Simulation summary

formula & symmetry & case & theory & remark & result \\
\hline
SiHCl3 adsorbed on Ru(0001), with a full layer of H in fcc hollows & - & coverage 0.99 per nm², intact & r2SCAN+rVV10 & - & surface deformation energy 0.00 eV; adsorbate strain energy (distortion/interaction analysis) 0.00 eV; interaction energy of the strained adsorbate and surface in the distortion/interaction analysis -0.42 eV; nonlocal dispersion contribution to the adsorption energy -0.34 eV; change in zero-point vibrational energy on adsorption 0.01 eV; harmonic wavenumber of the highest-frequency adsorbate mode 2298 1/cm \\
hexagonal tantalum nitride (TaN) & P-6m2, no. 187 & unsupported 0.51-nm-thick nanosheet with (10-10) faces, made, 4 atomic layers thick, inequivalent surfaces, Ta termination on top & PBEsol on rescaled r2SCAN geometries & a lower magnetic state may have been missed & electronic density of states at the Fermi energy, N(E$_F$) 0.440 states/(eV atom) \\
Si(100)-(2×1), with one Cl on each dimer atom & - & N atom (in C8H24N4Zr; bonded to 2 C and Zr, and to Si of the surface) of reacted Zr(NMe2)4 (split into C6H18ClN3Zr (with Cl from the slab, with no bond to the surface) and C2H6N (on Si)), coverage 0.85 per nm² & HSE06 ΔSCF on r2SCAN+rVV10 geometries & not checked against measurements; other products may be lower & ΔBE(N 1s) relative to N bound to 2 C and Zr in Zr(NMe2)4(g) 1.24 eV \\
fcc Cu(001)/Cu(001) interface with 3.5 × 10¹⁴ O atoms/cm² between the two sides & - & listed in order from bottom to top, close-packed rows aligned in plane & PBEsol & the same calculation in r2SCAN missed its lab check; an idealized interface & interface-stack work of separation, weakest plane 2.66 J/m2 \\
amorphous SiO$_2$ film surface with an areal OH density of 4.1/nm² & - & Mo(C6H6)2 adsorbed on a full inhibitor layer of (dimethylamino)trimethylsilane (bound by SiMe3(NMe2) + H* → SiC3H9* + C2H7N; 2.8 per nm²), less one molecule per cell,, 1.45 nm² supercell & optB88-vdW//r2SCAN+rVV10 & not checked against measurements; a structure isn't fully relaxed; one patch of a glass that a learned potential made; the slab has a lower form & molecular E$_{ads}$, negative for exothermic adsorption -0.94 eV \\
reaction of IrH(CO)$_4$ with CH$_3$OH to form Ir(CH$_3$O)(CO)$_4$ and H$_2$ in the gas phase & - & - & ωB97M-V//ωB97X-D3(BJ) & this method missed its lab check on transition metals' reaction enthalpies & Δ$_r$H(298 K) 106.0 kJ/mol; reaction free energy ΔG at 100 °C and 1 bar 120.2 kJ/mol; reaction free energy ΔG at 200 °C and 1 bar 124.1 kJ/mol; reaction free energy ΔG at 300 °C and 1 bar 127.8 kJ/mol; reaction free energy ΔG at 400 °C and 1 bar 131.2 kJ/mol \\
a-InGaZnO$_4$ model prepared by cooling at 3 K/ps & - & O atom (bonded to 2 In, 1 Ga and 1 Zn; 3.47 Å from the defect) at interstitial H (charge +1; as a hydroxyl; nearest metals Zn at 2.5 Å, Zn at 2.6 Å, In at 2.7 Å, Zn at 2.9 Å and Zn at 3.0 Å) & r²SCAN & such values missed their lab check; a learned potential made the glass & ¹⁷O NMR quadrupolar coupling parameter C_Q -2.25 MHz; η$_Q$ 0.72 \\
zinc-blende silicon carbide & - & Pb substituting for C, charge state 0, 1×10²⁰ defects per cm³ & HSE06 (partly with r2SCAN force constants) + T-matrix and Boltzmann transport & the same calculation in r2SCAN missed its lab check & lattice thermal conductivity (T = 300 K, boundary mean free path Λ$_b$ = 20 nm) 29.0 W/(m·K); lattice thermal conductivity (T = 300 K, boundary mean free path Λ$_b$ = 100 nm) 61.8 W/(m·K); lattice thermal conductivity (T = 300 K, boundary mean free path Λ$_b$ = 1000 nm) 94.7 W/(m·K) \\
substitutional Ti atom in the top layer of W(100) & - & - & r2SCAN+rVV10 on rescaled rev-vdW-DF2 geometries & the same calculation in rev-vdW-DF2 missed its lab check on pure metals & Ti_W defect formation energy with chemical potentials from solid Ti and solid W -1.42 eV; energy change on moving the impurity to this site from an equivalent site 4.6 Å below the surface -0.98 eV \\
dissociative (e,2e) reaction of gas-phase WBr4 leading to neutral WBr3 and the Br⁺ ion & - & - & CCSD(T)//ωB97X-D3(BJ) & not checked against measurements & thermochemical onset at 0 K 14.86 eV \\
Si2ON2 & Cmc21 & Ir on Si's site & r²SCAN & - & Bader charge on Ir for defect charge state q = +2 1.71 e; Bader charge on Ir for defect charge state q = +1 1.58 e; Bader charge on Ir for defect charge state q = 0 1.37 e; Bader charge on Ir for defect charge state q = -2 0.58 e; Bader charge on Ir for defect charge state q = -3 0.23 e; Bader charge on Ir for defect charge state q = -4 -0.20 e \\
amorphous phase of In-Ga-Zn-O with 1:2:1 cation stoichiometry & - & Zn atom (bonded to 4 O at 1.98 to 2.03 Å), undefected host, quenched structure no. 3 & r²SCAN & such values missed their lab check; a learned potential made the glass & ⁶⁷Zn quadrupole coupling constant (C_Q) 26.0 MHz; η$_Q$ 0.35 \\
atomistic model 2 of the all-amorphous SiO$_2$-on-InGaZnO$_4$ stack & - & model's 2 O atoms bonded to three In and one Zn in the amorphous InGaZnO4 in a stack & PBEsol on HSE06 geometries & atoms' shifts narrowly missed their lab check; one small model of the interface & average initial-state O 1s core-level shift relative to the mean binding energy inside the amorphous InGaZnO$_4$ -0.13 eV; lowest initial-state shift ΔE$_B$ of the O 1s level relative to its mean in the interior of the amorphous InGaZnO$_4$ -0.35 eV; maximum initial-state O 1s XPS chemical shift, measured from the mean peak position inside the amorphous InGaZnO$_4$ 0.08 eV \\
wurtzite CoO(0001) with 5.7 bridging OH per nm² (a model of cobalt's native oxide) & - & reaction [C6H6N]* + Ru(EtCp)2 → EtCp* + [C6H6N]Ru(EtCp) (Ru(EtCp)2 = bis(ethylcyclopentadienyl)ruthenium) at a full inhibitor layer of aniline (bound by aniline + OH* → C6H6N* + H2O; 3.6 per nm²), less one molecule per cell,, 1.40 nm² cell, gas at 10 Pa & transition-state theory on rev-vdW-DF2//r2SCAN+rVV10 & not checked against measurements; from a constrained structure, not a true saddle; this method nearly closes the oxide's gap; with estimated vibrations & log10 of the net rate per site in s⁻¹ at 150 °C, ignoring competing reactions -31.0; log10 of the net rate per site in s⁻¹ at 250 °C, ignoring competing reactions -24.5; log10 of the net rate per site in s⁻¹ at 350 °C, ignoring competing reactions -20.2 \\
diamond (carbon) & - & substitutional Hf impurity, spin-polarized, total moment 1 μB at charge state +1 and 0 μB at charge state 0 & DD-r2SCAN & such barriers missed their lab check, and real ones can be far lower & E$_b$ (Marcus), hole capture, q = 0 0.10 eV \\
α-alumina & - & Au substituting for Al & r²SCAN & this charge state isn't settled & distance between Au and its nearest neighbor O in the +1 charge state 1.98 angstrom; off-center displacement of Au (charge state +1) 0.02 angstrom; distance between Au and its nearest neighbor O in the -1 charge state 2.05 angstrom; off-center displacement of Au (charge state -1) 0.29 angstrom; distance between Au and its nearest neighbor O in the -2 charge state 2.08 angstrom; off-center displacement of Au (charge state -2) 0.69 angstrom \\